Calculated properties

Within LAK, LaRuGe [P4/nmm, #129] (structure optimized with r2SCAN) is found to have a G/A (ballistic) across (001) of 0.490 ×10¹⁵ S/m², a G/A (ballistic) across (100) of 0.418 ×10¹⁵ S/m², a G/A (ballistic) across (110) of 0.429 ×10¹⁵ S/m², a G/A (ballistic) across (101) of 0.469 ×10¹⁵ S/m² and a G/A (ballistic) across (111) of 0.452 ×10¹⁵ S/m².

Within r2SCAN with spin–orbit coupling + a Boltzmann size-effect model, YCo2Si2 [I4/mmm] (averaged over orientations, single crystal with fully diffuse surfaces) (remark: not checked against measurements; its bulk resistivity comes from a calculation that missed its lab check) is found to have a film resistivity ρ at t = 5 nm, T = 295 K of 29.0 μΩ cm, a film resistivity ρ at t = 10 nm, T = 295 K of 21.6 μΩ cm, a film resistivity ρ at t = 20 nm, T = 295 K of 17.5 μΩ cm and a film resistivity ρ at t = 50 nm, T = 295 K of 15.0 μΩ cm.

the gas-phase protolysis Ni(CH2CHCH2)Cp + HI → Ni(CH2CHCH2)I + CpH was studied in transition-state theory with Eckart tunneling on PW6B95-D3(BJ)//ωB97X-D3(BJ) (remark: the same calculation in ωB97M-V missed its lab check on rates), where its log10 k_HPL at 100 °C (k in cm³/molecule/s) equals -19.0, its log10 k_HPL at 200 °C (k in cm³/molecule/s) equals -17.9, its log10 k_HPL at 300 °C (k in cm³/molecule/s) equals -17.1 and its log10 k_HPL at 400 °C (k in cm³/molecule/s) equals -16.6.

C on S's site in 2H-WS2 [P63/mmc] was studied in DD-RSH-CAM, where its ε(-1/0) − Ev equals 0.66 eV and its Ec − ε(-1/0) equals 0.96 eV.

Within RPBE-D3//r2SCAN+rVV10, NH3 adsorbed on AlN(10-10), with one OH on each top Al and one H on each top N (coverage 1.08 per nm², intact) (remark: not checked against measurements; the surface is metastable, as it has a lower form) is found to have an adsorption energy, defined as E(adsorbate/surface) − E(surface) − E(free adsorbate) of -0.44 eV.

Within LDA, polar Pca2₁ Hf0.5Zr0.5O2 with cation-site fractions of 3.12% Al and 3.12% Ta (cell and ions relaxed to zero stress, single Hf15Zr15AlTaO64 SQS cell, single-domain state, 1 along the long axis, 3 along P measured from the fluorite phase) (remark: not checked against measurements) is found to have a piezo coefficient d33 of -2.9 pm/V, a piezo coefficient d31 of -2.0 pm/V, a piezo coefficient d32 of -2.2 pm/V, a piezo coefficient d15 of -2.5 pm/V, a piezo coefficient d24 of 8.6 pm/V and an effective piezoelectric coefficient d33,f of a clamped film along c of -4.32 pm/V.

the gas-phase reaction Ru(chd)(CO)2 + SiH3NHSiH3 → RuH(N(SiH3)2)(chd)(CO)2 (second reactant: a molecular model of an imide bridge; surface modeled: silicon nitride; chd: 1,3-cyclohexadiene) was studied in PBE0-D3(BJ)//ωB97X-D3(BJ) (remark: not checked against measurements; the new group bends back onto the metal, which a surface may not allow; a species has a lower, rearranged form), where its enthalpy change from reactants to products at 298 K equals -13.6 kJ/mol.

The reaction O-AlMe2* + H2O → O-AlMe(OH)* + CH4 (co-reactant's ligand exchange; following O-H* + AlMe3 → O-AlMe2* + CH4; the grafted Al is bonded to one O and one OH of the surface) on α-cristobalite SiO2(101) terminated by 4.9 non-geminal single silanol groups per nm² (A = 1.63 nm² per surface cell) was studied in transition-state theory on r2SCAN+rVV10 (remark: this method missed its lab check on barriers), where its decadic logarithm of the rate per available site in 1/s, from the gas phase over the barrier, at 1 Torr and 200 °C equals 4.9, its decadic logarithm of the rate per available site in 1/s, from the gas phase over the barrier, at 1 Torr and 300 °C equals 4.4, its decadic logarithm of the rate per available site in 1/s, from the gas phase over the barrier, at 1 Torr and 400 °C equals 4.0, its log10 k (s⁻¹) for barrier crossing from the adsorbed state, 100 °C equals 3.8, its log10 k (s⁻¹) for barrier crossing from the adsorbed state, 200 °C equals 5.4 and its log10 k (s⁻¹) for barrier crossing from the adsorbed state, 300 °C equals 6.4.

the aqueous cleavage of the Ti-N bond of Ti(OH)3-NHTi(OH)3 (a cluster model of the oxidised surface of a nitride of Ti) by HF (3 further explicit waters, etchant at 1 mol/L, a path on which the metal first binds the new group) was studied in LC-ωPBE-D3(BJ)/SMD//B3LYP-D4 (remark: this method missed its lab check; the metal has fewer neighbors than in many solids, so may react far more easily than its film; the metal may hold too few waters; ωB97M-V's barriers on metals are below measured ones; forms with a further bridge, which can be much lower, were left out), where its Gibbs free energy barrier at 25 °C (largest rise from the reactants or any preceding minimum) equals 24.5 kJ/mol and its log10 of the pseudo-first-order Eyring rate constant per bond in s⁻¹ at 25 °C and 1 mol/L etchant equals 8.5.

the conversion of aqueous [Ru(NO3)(H2O)5]²⁺ to [Ru(NO3)2(H2O)4]⁺ by uptake of NO3⁻ and loss of H2O (ligand, in any protonation state: nitrate) was studied in LC-ωPBE-D3(BJ)/SMD//B3LYP-D4 with no outer waters (remark: the same calculation in ωB97M-V/SMD missed its lab check; the method's mean absolute error on like measurements is 8.8 log units), where its log K for binding at 25 °C equals 3.2.

the TS of the silylation Nb(CH3)3Cl2(g) + Si2H6(g) → Nb(SiH3)(CH3)3Cl(g) + SiH3Cl(g) (singlet PES) was studied in ωB97X-D3(BJ), where its absolute value of the imaginary frequency equals 270 cm-1, its bond length d_Nb–Si of the additional bond between the two reacting species equals 2.70 angstrom, its MBO(Nb–Si) for the additional bond between reactants 1 and 2 equals 0.42, its bond length d_Nb–H of the additional bond between the two reacting species equals 2.00 angstrom, its MBO(Nb–H) for the additional bond between reactants 1 and 2 equals 0.27 and its Hirshfeld group charge Q of the atoms originating from the first reactant equals -0.03 e.

Within RPBE on r2SCAN geometries, the recoil ejection of NH from the surface of β-Si3N4(0001) with 6.0 F and 6.0 NH per nm² (kick 50° from the outward normal at a random open azimuth to the group NH as a whole, which has 2 N-Si bonds to the surface and whose N lies 1.32 Å below the highest atom, 1.50 nm² cell at 0 K) (remark: not checked against measurements) is found to have a frozen-fragment dissociation energy for loss of neutral NH of 6.87 eV.

a free-standing (110) film of 6 cation layers cut from tetragonal (P42/nmc) ZrO2 (indexed on a 3.6 × 3.6 × 5.2 Å cell, with 2 HCl taken up on each face per 26 Å² cell) was studied in LDA on r2SCAN+rVV10 geometries (remark: not checked against measurements), where its parent bulk phase energy with the monoclinic (P21/c) bulk set to zero equals 54.7 meV per cation.

Within rev-vdW-DF2, BH3* dissociation to BH2* + H* at the (0001) surface of ruthenium is found to have a boron-hydrogen distance in the activated complex (bond being broken) of 2.18 angstrom, a TS imaginary mode frequency with a frozen slab (absolute value) of 324 cm-1, a total net Bader charge of the adsorbed species in the TS geometry of -0.25 e and a ΔZPE‡ (forward) of -0.10 eV.

Within a collision-limit estimate on ωB97M(2)//PBE0-D3(BJ) with Lindemann falloff, the gas-phase reaction ZrBr3 → ZrBr2 + Br (remark: not checked against measurements; a ground state's spin is unsure) is found to have a log10 of the upper-bound rate coefficient in s⁻¹ (300 °C, 100 Pa N2 buffer gas) of -26.2.

A Cl atom (bonded to 2 Zn of the surface) of reacted MoO2Cl2 (split into ClMoO2 (on Ga and O) and Cl (on Zn)) on pristine surface of amorphous InGaZnO4 (adsorbed at a surface density of 0.86 × 10¹⁴ per cm²) was studied in r2SCAN+rVV10 (remark: one small patch, and a learned potential made the glass; other products may be lower), where its smallest r(Cl–Zn) to a substrate atom equals 2.28 angstrom, its longest Cl–Zn bond length to the surface equals 2.45 angstrom and its height relative to the topmost heavy atom of the surface before adsorption equals 0.3 angstrom.